First-principles data

crystal & symmetry & system & theory & result \\
\hline
UIrSi & Pnma & (001) plane strained biaxially by +1.5% & PBEsol & longest center-to-vertex distance in the U coordination polyhedron 3.429 Å; strain perpendicular to the (001) plane -1.790 % \\
UTcC2 & Pnma & - & r2SCAN & longest center-to-vertex distance in the U coordination polyhedron 2.483 Å \\